Calculated properties

Q: What does DD-r2SCAN give for N<sub>O</sub> in tetragonal HfSiO<sub>4</sub> [#141] (spin magnetic moments of 1 and 0 μB in charge states +2 and +1, respectively, metastable in charge state +2) (remark: one charge is never the lowest (negative U); the same atoms are lower as another defect; the spin is unsure)?
A: The transition level ε(2+/+) measured from the VBM is 1.74 eV and the transition level ε(2+/+) measured down from the CBM is 6.85 eV.

Q: What does HSE give for the H<sub>i</sub>-La<sub>Al</sub> associate in α-Al<sub>2</sub>O<sub>3</sub> (charge-state-specific ground-state geometry) (remark: not checked against measurements)?
A: The transition level ε(+/−) measured from the VBM is 5.65 eV, the pressure coefficient of the (+1/-1) transition level relative to the valence band maximum is 8 meV/GPa and the pressure coefficient of the energy separation from the (+1/-1) level up to the CBM is 43 meV/GPa.

Q: What does HSE give for the La<sub>Hf</sub>-C<sub>O</sub> associate in monoclinic HfO<sub>2</sub> [#14] (O site, CN = 3 (Hf), d<sub>avg</sub> = 2.08 Å, M = 1 μB (q = +2), 2 μB (q = +1), metastable at q = +2) (remark: it has rearranged away from the named sites; one charge is never the lowest (negative U))?
A: The transition level ε(2+/+) measured from the VBM is 2.36 eV and the transition level ε(2+/+) measured down from the CBM is 3.36 eV.

Task: estimate the HISS result for the B<sub>Si</sub>-Au<sub>Si</sub> associate in c-Si (total spin moment of 2 μB in the 0 charge state and 3 μB in the -1 charge state) (remark: the spin is unsure; the pair isn't bound at some charges; this method missed its lab check).
Answer: transition level ε(0/−) measured from the VBM 0.66 eV and transition level ε(0/−) measured down from the CBM 0.76 eV

Task: estimate the r²SCAN result for S on Ge's site next to Sn on Ge's site in diamond-cubic Ge [Fd-3m] (net spin 0 μB at charge +2 and 1 μB at charge +1) (remark: depends on the cell's size; this method missed its lab check).
Answer: transition level ε(2+/+) measured from the VBM 0.07 eV and transition level ε(2+/+) measured down from the CBM 0.37 eV

Task: estimate the r2SCAN+rVV10 + spin-orbit coupling result for a single oxygen atom adsorbed on a suspended SnO monolayer (remark: at one charge the adatom has sunk in, nearly as a split interstitial; such values missed their lab check).
Answer: transition level ε(0/2−) measured from the VBM 2.28 eV, transition level ε(0/2−) measured down from the CBM 1.13 eV and (0/-2) charge transition level relative to the vacuum level -3.58 eV

Q: What does r²SCAN give for the Vac<sub>N</sub>-Fe<sub>Ga</sub> associate in wurtzite GaN [#186] (total spin moment of 4 μB in the +2 charge state and 5 μB in the +1 charge state) (remark: this method missed its lab check)?
A: The transition level ε(2+/+) measured from the VBM is 0.15 eV and the transition level ε(2+/+) measured down from the CBM is 2.22 eV.

Q: What does r²SCAN give for Cr<sub>Ti</sub> in anatase TiO<sub>2</sub> (total spin moment of 1 μB in the +3 charge state and 2 μB in the +2 charge state) (remark: the same atoms are lower as another defect; the spin is unsure; the host itself traps this carrier about as well; this method missed its lab check)?
A: The transition level ε(3+/2+) measured from the VBM is 0.49 eV and the transition level ε(3+/2+) measured down from the CBM is 2.03 eV.

Q: What does HSE give for Mo<sub>i</sub> in tetragonal ordered Mg<sub>0.5</sub>Zn<sub>0.5</sub>Se [#115] (ordered alloy) (remark: a lower state may be missing; less sure for a partly filled d or f shell; the host's gap may be too narrow; this method missed its lab check)?
A: The transition level ε(3+/2+) measured from the VBM is 0.81 eV, the transition level ε(3+/2+) measured down from the CBM is 2.14 eV, the transition level ε(2+/+) measured from the VBM is 1.61 eV, the transition level ε(2+/+) measured down from the CBM is 1.34 eV, the transition level ε(+/0) measured from the VBM is 2.57 eV and the transition level ε(+/0) measured down from the CBM is 0.38 eV.

Q: What does r²SCAN give for Tc<sub>In</sub> in ZB InP (charge-state-specific ground-state geometry) (remark: one charge would lose its carrier to a band)?
A: The transition level ε(2+/+) measured from the VBM is -0.04 eV, the pressure coefficient of the (+2/+1) transition level relative to the valence band maximum is -29 meV/GPa and the pressure coefficient of the energy separation from the (+2/+1) level up to the CBM is 114 meV/GPa.

Task: estimate the DD-RSH-CAM result for As<sub>In</sub> in tetragonal ordered In<sub>0.5</sub>Al<sub>0.5</sub>P [#115] (remark: a charge may not be stable).
Answer: transition level ε(0/−) measured from the VBM 2.19 eV, transition level ε(0/−) measured down from the CBM 0.19 eV, transition level ε(−/2−) measured from the VBM 2.20 eV and transition level ε(−/2−) measured down from the CBM 0.18 eV